Computed values

crystal & system & method & remark & internuclear distance of the germanium-hydrogen bond [Å] & r(Ge-Ge) [Å] & surface–adsorbate Ge–F bond length [Å] \\
\hline
H-covered Ge(100)-p(2×1) with all dimers doubly occupied (one H per dimer Ge) & surface Ge atom (bonded to H and 2 Ge, and to F of the adsorbate; 0.1 Å above the adsorbate-free surface's top heavy atom; one of 2 alike) beside reacted XeF2 (split into Xe (with no bond to the surface) and 2 × F (on Ge)), θ = 0.78 nm⁻² & r2SCAN+rVV10 & other products may be lower & 1.52 & 2.44 & 1.80 \\